Computed values

Q: What does ωB97M-V/SMD//B3LYP-D4 give for the second transition state in the aqueous cleavage of the Si-Br bond of Si(SiH3)3-Br (a cluster model of silicon after a halogen's etch) by water (6 further explicit waters, in pure water, associative path; at this point: Si-Br breaks and H transfer)?
A: The WBI(Si–Br_leaving) is 0.21, the IAO charge on the central Si atom is 0.37 e and the IAO charge q(Br) of the leaving atom is -0.72 e.

Q: What does PBEsol give for an ordered alloy with Ni on 1 of 16 Mo sites in Mo [Im-3m] (neutral Mo15Ni cell of symmetry Pm-3m, in tension along [100], other stresses relaxed)?
A: The true tensile stress at 12.5% strain is 23.7 GPa and the true tensile stress at 15% strain is 20.5 GPa.

Q: What does HSE06 give for antisite Si on the N sublattice adjacent to Ge substituting for Si (Si<sub>N</sub>–Ge<sub>Si</sub>) in beta-Si<sub>3</sub>N<sub>4</sub> [P6<sub>3</sub>/m] (charge +2, spin 1/2, on the N site with 3 Si at a mean 1.74 Å, about Cs symmetry, nucleus: N with 3 Si at 1.72 to 1.79 Å, 2.5 Å from the atom with the most spin, mean of 2 alike)?
A: The PAW-sphere p spin population of the atom is 0.022 electrons.

Q: What does r²SCAN give for In substituting for Al (In<sub>Al</sub>) in Al<sub>2</sub>Au [Fm-3m]?
A: The Bader charge on In is 0.50 e, the In site moment, m(In) is 0 μ_B, the relaxation volume is 7.8 Å³, the shortest indium-gold distance is 2.71 Å and the shortest indium-aluminum distance is 3.04 Å.

Task: estimate the r²SCAN result for a Ga atom (bonded to 4 O and 1 H; to 4 O without the defect; 1.77 Å from the defect) at interstitial H (charge -1; as H on metal; nearest metals Ga at 1.6 Å, Ga at 1.8 Å, Ga at 2.8 Å, In at 3.0 Å and Ga at 3.2 Å) in amorphous InGaZnO_x (In/Ga/Zn molar ratio 1/2/1) (remark: not checked against measurements; a learned potential made the glass; usually not the lowest form at this charge; without the cell's charged background, about 0.2 eV higher per unit of positive charge; with the core hole its sign may differ).
Answer: Ga 1s BE shift (initial state only) vs. mean Ga BE of the defect-free film -0.17 eV and initial-state contribution to the Ga 1s binding energy shift, referenced to the same atom with no defect present -0.10 eV

Q: What does HSE06 give for Sr substituting for Zn (Sr<sub>Zn</sub>) in wurtzite ZnO (neutral)?
A: The smallest eigenvalue of the on-site force-constant matrix of Sr is 10.8 eV/Å², the middle eigenvalue of the on-site force-constant matrix of Sr is 12.8 eV/Å² and the on-site spring constant k<sub>max</sub> of strontium in the direction of greatest stiffness is 12.8 eV/Å².

Q: What does DD-PBE0 on HSE06 geometries give for the F interstitial adjacent to Li substituting for Zn (F<sub>i</sub>–Li<sub>Zn</sub>) in ZnGaInO<sub>4</sub> [P2/m] (Ga and Zn ordered in rows, charge +1, spin 3/2, about C1 symmetry, nucleus: F with 1 Li at 1.87 Å, 1 Ga at 1.92 Å and 1 Zn at 1.99 Å, part of the defect, 2.32 Å from the atom with the most spin)?
A: The Fermi contact hyperfine constant for ¹⁹F is 32.8 MHz, the axial component b of the fluorine-19 hyperfine interaction (A∥ = a<sub>iso</sub> + 2b) is -17.8 MHz and the local spin population from Voronoi analysis is 0.046 electrons.

Task: estimate the LC-ωPBE-D3(BJ)/SMD//B3LYP-D4 result for Si-N cleavage by F⁻(aq) + NH<sub>4</sub>⁺(aq) in Si(NH<sub>2</sub>)F<sub>2</sub>-N(SiH<sub>3</sub>)<sub>2</sub> (SiN cluster model) (3 further explicit waters, etchant at 1 mol/L, its parts already together, associative path) (remark: this method missed its lab check; the change with temperature is unreliable; probably overstates the barrier, as another protonated group would leave first; counts from a minimum that may not be reached; ωB97M-V's Si-N barriers are far below those from measured etch rates).
Answer: log10 of the Eyring rate constant per bond (s⁻¹) at 80 °C and 1 M preassociated etchant 5.8

Task: estimate the HSE06 result for O on C's site near the interface of SiO2 on 4H-SiC(11-20) (2.5 Å into the 4H-SiC from interface 1) (remark: one site in one model; one charge is only metastable; this method missed its lab check).
Answer: ε(+2/+1) − E<sub>VBM</sub>, 4H-SiC -0.02 eV

Q: What does r²SCAN give for Rh on Nb's site in B-Nb2O5 [C2/c]?
A: The Bader charge of the Rh atom in charge state +2 is 2.05 e, the Bader charge of the Rh atom in charge state +1 is 2.02 e, the Bader charge of the Rh atom in charge state 0 is 1.91 e, the Bader charge of the Rh atom in charge state -1 is 1.77 e and the Bader charge of the Rh atom in charge state -2 is 1.57 e.

Q: What does r²SCAN give for F on O's site next to Sr on La's site in hexagonal La2O3 [P-3m1] (charge 0, on the O site with 6 La at 2.73 Å) (remark: such values missed their lab check)?
A: The mean initial-state O 1s binding energy shift of 2 atoms at 5.4 Å from the defect centre, relative to the pristine crystal is 0.08 eV and the initial-state shift in O 1s core-electron binding energy (ΔCEBE) from its perfect-crystal value, for a single atom 6.4 Å from the defect center is 0.08 eV.

Task: estimate the PBEsol on HSE06 geometries result for W substituting for Hf adjacent to Si substituting for Hf (W<sub>Hf</sub>–Si<sub>Hf</sub>) in ordered Hf<sub>0.5</sub>Zr<sub>0.5</sub>O<sub>2</sub> [Pc] (polar orthorhombic phase, Hf and Zr in alternate (001) planes, charge -1, spin 3/2, about C1 symmetry, nucleus: Si with 4 O at 1.65 to 1.68 Å, part of the defect, 3.91 Å from the atom with the most spin).
Answer: local spin population from Voronoi analysis 0.002 electrons

Task: estimate the r²SCAN result for a Ga atom (bonded to 4 O; 3.59 Å from the defect) at an O vacancy (charge 0; the missing O was bonded to 2 Ga and 1 Zn; nearest metals Ga at 1.4 Å, Ga at 1.6 Å, Zn at 2.3 Å, Ga at 2.8 Å and Ga at 3.2 Å) in amorphous Ga-Zn oxide (Ga:Zn = 5:1) (remark: such values missed their lab check; a learned potential made the glass).
Answer: C_Q(⁷¹Ga) -7.9 MHz and η<sub>Q</sub> 0.19

Task: estimate the r²SCAN result for a Zn atom (bonded to 4 O; to 5 O without the defect; 1.94 Å from the defect) at an O vacancy (charge 0; the missing O was bonded to 3 In and 1 Zn; nearest metals In at 1.9 Å, Zn at 1.9 Å, In at 2.1 Å, In at 3.2 Å and Zn at 3.5 Å) in amorphous In-Ga-Zn oxide (In:Ga:Zn = 3:2:1) (remark: not checked against measurements; a learned potential made the glass; it may ionize in a larger cell; with the core hole its sign may differ).
Answer: Zn 1s BE shift (initial state only) vs. mean Zn BE of the defect-free film 0.66 eV and initial-state contribution to the Zn 1s binding energy shift, referenced to the same atom with no defect present 0.50 eV

Task: estimate the HSE06 result for an O monovacancy adjacent to Ti substituting for Hf (V<sub>O</sub>–Ti<sub>Hf</sub>) in ferroelectric orthorhombic HfO<sub>2</sub> (charge -1, spin 1/2, on the O site with 4 Hf at a mean 2.18 Å, about C1 symmetry, nucleus: Ti with 6 O at 1.99 to 2.56 Å, part of the defect and with the most spin) (remark: the electron may be partly the host's own).
Answer: local spin population from Voronoi analysis 0.922 electrons, site-projected net spin of s character (PAW sphere) 0.007 electrons, PAW-sphere p spin population of the atom 0.008 electrons and atomic d spin population ρ<sub>d</sub> (PAW sphere) 0.858 electrons

Q: What does harmonic transition-state theory on r2SCAN+rVV10//rev-vdW-DF2 give for the reaction CH3CH(CH3)O* → CH3CH(CH2)O* + H* on Si/Ti-terminated Ti5Si3(0001) (remark: the same calculation in rev-vdW-DF2 missed its lab check on barriers; run without spin, with rev-vdW-DF2's change with spin added; the program warned about an electronic state; further bonds break past the saddle)?
A: The log10 of the forward rate constant in s⁻¹ at 200 °C is 2.5, the log10 of the forward rate constant in s⁻¹ at 300 °C is 4.2, the log10 of the forward rate constant in s⁻¹ at 400 °C is 5.4 and the log10 of the site-normalized backward rate constant in s⁻¹ at unit coverages, 300 °C is -1.7.

Q: What does rev-vdW-DF2 give for atomic Cl on the (110) facet of RhAl terminated by both Al and Rh, precovered with 4.9 AlCl per square nanometre (1.01 nm² cell) (remark: an adsorbed state may be short-lived)?
A: The d(Cl_ads–Al_surf), shortest is 2.35 Å and the d(Cl_ads–Rh_surf), shortest is 2.61 Å.

Q: What does harmonic transition-state theory on RPBE//rev-vdW-DF2 give for the reaction SiH3Cl* → SiH2Cl* + H* on Ni-terminated δ-Ni2Si(100) (axes b < a < c) precovered with 2.9 PF3 per nm² (1.05 nm² cell) (remark: the layer rearranges into a higher form than its reference, and a lower one may exist)?
A: The log10 of the site-normalized backward rate constant in s⁻¹ at unit coverages, 300 °C is 12.0.

Task: estimate the harmonic transition-state theory on r2SCAN+rVV10//rev-vdW-DF2 result for the reaction Si2H6* → 2 SiH3* on Rh(111) precovered with 2.5 Me-amd per nm² (1.57 nm² cell, Me-amd: N,N'-dimethylacetamidinate) (remark: the same calculation in rev-vdW-DF2 missed its lab check on clean surfaces' barriers; a bond is so stretched that an adsorbate may be little more than its pieces; the path may rise further; only an estimate, as no saddle converged; the slab's lower magnetic state isn't used; further bonds break past the saddle).
Answer: log10 of the site-normalized backward rate constant in s⁻¹ at unit coverages, 300 °C -33.3

Task: estimate the r²SCAN result for an O atom (bonded to 4 Zn at 1.91 to 2.08 Å) in Ga-Zn-O in the amorphous phase (Ga:Zn at. ratio 1:5) (defect-free, quenched sample 6) (remark: such values missed their lab check; a learned potential made the glass; the sign means little, as η is near 1).
Answer: C_Q (e²qQ/h) of ¹⁷O 2.35 MHz and η<sub>Q</sub> 0.95

Task: estimate the rev-vdW-DF2 result for Ru(PF<sub>3</sub>)<sub>4</sub> adsorbed on the Ru(0001) surface precovered with 2.5 × 10^14 I atoms/cm² (1.59 nm² cell) (remark: an adsorbed state may be short-lived; the layer has a lower arrangement that the search missed; the search may have missed a lower arrangement of the layer).
Answer: shortest Ru-Ru bond length at the adsorbate/surface interface 2.66 Å, d(P_ads–Ru_surf), shortest 2.34 Å, d(F_ads–Ru_surf), shortest 2.33 Å, maximum Ru–P bond distance in the adsorbate 2.42 Å and maximum F–P bond distance in the adsorbate 1.69 Å

Task: estimate the r2SCAN+rVV10 result for polar orthorhombic (Pca21) HfO<sub>2</sub> with Sc on 6.25% of the cation sites and compensating vacancies on 1.56% of the O sites (clamped to the polar phase's (111) plane at -1% biaxial strain, in its own lowest orientation, one quasi-random Hf30Sc2O63 cell) (remark: not checked against measurements).
Answer: smallest pseudocubic lattice constant 5.007 Å, intermediate axis length of the pseudocubic unit cell 5.039 Å and longest pseudocubic axis 5.199 Å

Task: estimate the rev-vdW-DF2 result for Hf(NH<sub>2</sub>)(HF)F<sub>3</sub> on Hf/N-terminated HfN(100) (remark: some starts fell apart, so it may be short-lived).
Answer: r(Hf–N) within the adsorbate 2.16 Å and r(N–H) within the adsorbate 1.02 Å

Q: What does RPBE//rev-vdW-DF2 give for the surface step MoCl<sub>4</sub>* + H* → MoCl<sub>3</sub>* + HCl* on the Mo/Si-terminated (110) surface of tetragonal MoSi<sub>2</sub> (remark: the path's real top is probably higher; only an estimate, as no saddle converged)?
A: The barrier height from the separately adsorbed reactants is 1.37 eV.